First-principles data

## SrVSbO6 (space group P-31c)
r²SCAN results
shortest V–O bond length: 1.88 angstrom
shortest Sb–O bond length: 1.98 angstrom
shortest Sr–O bond length: 2.55 angstrom

## KFrSb₃ (space group No. 69)
r2SCAN+rVV10 results
first-neighbor distance r(Sb–Sb): 2.78 angstrom
shortest K–Sb bond length: 3.69 angstrom
shortest Fr–Sb bond length: 3.96 angstrom

## PdRhHf₂ (space group No. 12)
r²SCAN results
shortest Hf–Rh bond length: 2.66 angstrom
shortest Hf–Pd bond length: 2.76 angstrom

## TiFeBi₂O₆ (space group No. 6)
r2SCAN+U results
shortest Ti–O bond length: 1.76 angstrom
shortest Fe–O bond length: 1.90 angstrom
shortest Bi–O bond length: 2.17 angstrom

## RbDyGeBr6 (space group P312)
r2SCAN+rVV10 results
shortest Dy–Br bond length: 2.79 angstrom
shortest Ge–Br bond length: 2.80 angstrom
shortest Rb–Br bond length: 3.36 angstrom

## In₃Ag₂RhMg₃ (space group No. 189)
r²SCAN results
shortest Rh–In bond length: 2.74 angstrom
shortest Ag–In bond length: 2.85 angstrom
shortest Mg–Rh bond length: 2.94 angstrom

## CoYC₂ (space group No. 63)
r²SCAN results
first-neighbor distance r(C–C): 1.39 angstrom
shortest Co–C bond length: 1.98 angstrom
shortest Y–C bond length: 2.53 angstrom

## Pt₇RhLa₂P (space group No. 38)
r²SCAN results
shortest Rh–P bond length: 2.18 angstrom
shortest Pt–P bond length: 2.27 angstrom
first-neighbor distance r(Pt–Pt): 2.67 angstrom
shortest La–Pt bond length: 3.03 angstrom

## C12H25NO5 (space group P1)
r2SCAN+rVV10 results
shortest H–O bond length: 0.98 angstrom
shortest H–N bond length: 1.03 angstrom
shortest C–H bond length: 1.09 angstrom
shortest C–O bond length: 1.22 angstrom
first-neighbor distance r(C–C): 1.51 angstrom
shortest C–N bond length: 1.52 angstrom

## SnGa₅Zn (space group No. 123)
r²SCAN results
first-neighbor distance r(Ga–Ga): 2.84 angstrom
shortest Zn–Ga bond length: 2.84 angstrom
shortest Ga–Sn bond length: 2.95 angstrom

## Ag2HfAs2O6 (space group C2/m)
r²SCAN results
shortest As–O bond length: 1.69 angstrom
shortest Hf–O bond length: 2.03 angstrom
shortest Ag–O bond length: 2.33 angstrom

## Sr7Pd4O15 (space group Pc)
r²SCAN results
shortest Pd–O bond length: 1.95 angstrom
shortest Sr–O bond length: 2.37 angstrom

## Co3Zn4 (space group I4/mmm)
r²SCAN results
first-neighbor distance r(Co–Co): 2.36 angstrom
shortest Co–Zn bond length: 2.55 angstrom

## Rh₂O₃ (rhodium sesquioxide) (space group No. 60)
r²SCAN results
shortest Rh–O bond length: 1.99 angstrom

## Pd4AgAu5 (space group P4/mmm)
r²SCAN results
shortest Pd–Au bond length: 2.76 angstrom
shortest Ag–Au bond length: 2.83 angstrom

## Ni₂LaSi₂N (space group No. 139)
r²SCAN results
shortest Si–N bond length: 1.74 angstrom
shortest Ni–Si bond length: 2.26 angstrom
shortest La–N bond length: 2.71 angstrom

## MgAgTlF₆ (space group No. 102)
r²SCAN results
shortest Mg–F bond length: 1.99 angstrom
shortest Tl–F bond length: 2.17 angstrom
shortest Ag–F bond length: 2.34 angstrom

## Sn₃In₂Sr (space group No. 15)
r²SCAN results
first-neighbor distance r(Sn–Sn): 3.01 angstrom
first-neighbor distance r(In–In): 3.12 angstrom
shortest Sr–Sn bond length: 3.46 angstrom

## Ag₁₁Sb₃ (space group No. 38)
r²SCAN results
first-neighbor distance r(Ag–Ag): 2.89 angstrom
shortest Ag–Sb bond length: 2.96 angstrom

## Cu₂PtSc₅ (space group No. 140)
r²SCAN results
first-neighbor distance r(Cu–Cu): 2.34 angstrom
shortest Sc–Cu bond length: 2.62 angstrom
shortest Sc–Pt bond length: 2.82 angstrom

## Ga₄Rh₅Ta (space group No. 123)
r²SCAN results
shortest Rh–Ga bond length: 2.56 angstrom
shortest Ta–Rh bond length: 2.82 angstrom

## LaIr4In6 (space group I-42m)
r²SCAN results
shortest Ir–In bond length: 2.62 angstrom
shortest La–Ir bond length: 3.27 angstrom

## CaCs₆S₄ (space group No. 186)
r2SCAN+rVV10 results
shortest Ca–S bond length: 2.71 angstrom
shortest Cs–S bond length: 3.45 angstrom

## VTiY₂O₆ (space group No. 14)
r2SCAN+U results
shortest Ti–O bond length: 1.96 angstrom
shortest V–O bond length: 2.10 angstrom
shortest Y–O bond length: 2.23 angstrom